Computed values

Na2TiWN4 in I-4 by WC (remark: doubtful) => directionally averaged hole effective mass (harmonic mean) 1.467 m0
tetragonal Li2CdSiTe4 in I-42m, tetragonal by DFT-LDA (remark: doubtful) => directionally averaged hole effective mass (harmonic mean) 0.359 m0
Cl in Cmce, at 6 GPa by r2SCAN meta-GGA (remark: doubtful) => directionally averaged hole effective mass (harmonic mean) 0.968 m0
Al6Te2Se3S in P3m1, -2% biaxial strain in the (0001) plane by r2SCAN+D3(BJ) => directionally averaged hole effective mass (harmonic mean) 0.317 m0, elastic strain energy 7.964 meV/atom, average of the two in-plane principal stresses (tension taken as positive) -2.484 GPa
Sr2ZrSnO6 in Pmm2 by DFT (PBEsol) (remark: doubtful) => directionally averaged hole effective mass (harmonic mean) 1.158 m0
triclinic KAgHgS2 in P1, triclinic by vdW-DF-C09 (remark: doubtful) => directionally averaged hole effective mass (harmonic mean) 0.377 m0
alpha-KrF2 in I4/mmm, at 4 GPa by DFT-LDA (remark: doubtful) => directionally averaged hole effective mass (harmonic mean) 1.543 m0
TiSi2O6 in C2, +3.6% shear strain between [001] and [010] by DFT (PBEsol) => directionally averaged hole effective mass (harmonic mean) 2.497 m0, elastic strain energy 1.250 meV/atom, shear stress 0.772 GPa
rhombohedral LaY3Hf4O14 in R-3m, rhombohedral, -1% biaxial strain in the (0001) plane by DFT (PBEsol) (remark: doubtful) => directionally averaged hole effective mass (harmonic mean) 0.753 m0
monoclinic Cu2GaAlS2Se2 in C2, monoclinic by SCAN => directionally averaged hole effective mass (harmonic mean) 0.498 m0
rhombohedral Cd6S5Te in R3, rhombohedral by WC => directionally averaged hole effective mass (harmonic mean) 0.322 m0
orthorhombic SeO2 in Pmc21, orthorhombic, +2% biaxial strain in the (010) plane by DFT-LDA => directionally averaged hole effective mass (harmonic mean) 2.017 m0, elastic strain energy 2.145 meV/atom, average of the two in-plane principal stresses (tension taken as positive) 1.451 GPa
CsRbP2O5 in P1 by MS-PBEl (remark: doubtful) => directionally averaged hole effective mass (harmonic mean) 6.382 m0
trigonal GeSb4S7 in P-3m1, trigonal by rev-vdW-DF2 => directionally averaged hole effective mass (harmonic mean) 0.340 m0
monoclinic ZrHfS3Se in Cm, monoclinic by rev-vdW-DF2 => directionally averaged hole effective mass (harmonic mean) 0.305 m0
rhombohedral Zr3Si3N8 in R3, rhombohedral by DFT (PBEsol) => directionally averaged hole effective mass (harmonic mean) 1.461 m0
trigonal CaK2Se2 in P-3m1, trigonal, +1.6% biaxial strain in the (10-10) plane by MS0 (remark: doubtful) => directionally averaged hole effective mass (harmonic mean) 2.611 m0
rhombohedral COS in R3m, rhombohedral by r2SCAN-L => directionally averaged hole effective mass (harmonic mean) 4.817 m0
CsScH2P2O8 in P21/c by DFT (PBEsol) => directionally averaged hole effective mass (harmonic mean) 2.725 m0
rhombohedral B5PAs3Sb in R3m, rhombohedral, +0.5% biaxial strain in the (0001) plane by r2SCAN+D3(BJ) => directionally averaged hole effective mass (harmonic mean) 0.274 m0
monoclinic C6H6N2OTe2 in P21, monoclinic by revTPSS => directionally averaged hole effective mass (harmonic mean) 1.771 m0
rhombohedral Lu2S3 in R-3m, rhombohedral by r2SCAN+rVV10 => directionally averaged hole effective mass (harmonic mean) 0.806 m0
monoclinic C4H4FN3O in P21/c, monoclinic, at 6 GPa by r2SCAN+D3(BJ) => directionally averaged hole effective mass (harmonic mean) 4.148 m0
V2MoO8 in Cmm2, +2% biaxial strain in the (010) plane, other dimensions held by DFT (PBEsol) => directionally averaged hole effective mass (harmonic mean) 2.028 m0, elastic strain energy 6.567 meV/atom, average of the two in-plane principal stresses (tension taken as positive) 4.274 GPa